DFT results

Within r2SCAN on r2SCAN+rVV10 geometries, a Hf atom (in C12H33HfN4; bonded to 4 N, and to O of the surface) of reacted Hf(NEtMe)4 (turned into C12H33HfN4 (with H from the slab, on O)) on Si(100)-(2×1):H,OH with one of each on every dimer and all OH along the same edge of the row (areal coverage of 0.42 per square nanometer) (remark: other products may be lower) is found to have a ground-state QTAIM charge of Hf of 2.43 e.
Within r2SCAN on r2SCAN+rVV10 geometries, a C atom (bonded to H and 2 C, and to Si and Co of the surface) of intact adsorbed MgCp2 on bare CoSi2(111) slab whose topmost trilayer is Si–Co–Si (areal coverage of 0.91 per square nanometer) (remark: partly dissociated, with a bond stretched by over 18%) is found to have a ground-state QTAIM charge of C of -0.59 e, a Bader charge on C in the core-hole state, including the charge of the hole of -1.32 e and a core-hole-induced increase in the adsorbate's Bader electron count (overestimates CT) of 0.63.
V on Zn's site in wurtzite ZnO (space group P63mc) (charge +3, no free-carrier scattering, 1e20 defects/cm³) was studied in HSE06 (partly with r2SCAN force constants) + T-matrix and Boltzmann transport (remark: the same calculation in r2SCAN missed its lab check on dopants that give free carriers; the defect's scattering is probably a little low), where its phonon thermal conductivity normal to the c-axis at 300 K equals 27.7 W m-1 K-1 and its κL ∥ c at 300 K equals 27.6 W m-1 K-1.
the aqueous reaction CH3COOH + Si(OH)3(OAl(OH)2(H2O)) → Al(OH)2(OC(O)(CH3))(H2O) + Si(OH)4 (un-ionized molecules at 1 M in pure water, without explicit solvation) was studied in ωB97M-V/C-PCM//B3LYP-D4 (remark: checked against only a few measurements), where its Gibbs free energy of reaction at 25 °C equals 8.4 kJ mol⁻¹.
Within r2SCAN on r2SCAN+rVV10 geometries, a Mo atom (in MoO2; bonded to 2 O, and to 3 W of the surface) of the adsorbed product of the step MoO2Cl* → MoO2* + Cl* (earlier: MoO2Cl2 dissociates at its bond to Cl) on bare W(110) (coverage 0.88 per nm²) (remark: the product may have lower forms) is found to have a ground-state QTAIM charge of Mo of 0.42 e, a Bader charge on Mo in the core-hole state, including the charge of the hole of 0.11 e and a core-hole-induced increase in the adsorbate's Bader electron count (overestimates CT) of 1.26.
N on O's site in amorphous In2O3 (at an O site originally bonded to In at 2.10 Å, In at 2.18 Å, In at 2.21 Å, In at 2.22 Å) was studied in r2SCAN (remark: a learned potential made the glass; not checked against measurements, and a related check on crystals missed; a single hole may be bound too weakly; one site in one model), where its transition level ε(0/+) measured down from the CBM equals -0.17 eV, its transition level ε(−/0) measured down from the CBM equals 0.06 eV, its transition level ε(0/+) measured from the VBM equals 1.12 eV and its transition level ε(−/0) measured from the VBM equals 0.89 eV.
Within r2SCAN+rVV10, SiH4 on the As-dimer-terminated GaAs(100)-(2×2) surface with one H on each dimer (coverage 0.78 × 10¹⁴ cm⁻², molecular state) is found to have a shortest nonbonded distance from Si of the adsorbed species to As of the substrate surface of 3.73 Å and a largest Si-H bond length change upon adsorption of 0.006 Å.
Within HSE06 on r2SCAN geometries, an O atom (bonded to 2 In and 2 Zn; 3.78 Å from the defect) at interstitial H (charge -1; as a hydroxyl; nearest metals Zn at 2.2 Å, In at 2.6 Å, Zn at 2.9 Å, In at 3.1 Å and In at 3.1 Å) in amorphous In-Zn oxide (In:Zn = 2:1) (remark: such values missed their lab check; a learned potential made the glass; the structure isn't a minimum in HSE06; it may ionize in a larger cell; metals trap two of the electrons, and in HSE06 such forms are almost never as stable as charge +1; includes a lasting rearrangement of the glass) is found to have a ¹⁷O NMR quadrupolar coupling parameter C_Q of -3.37 MHz.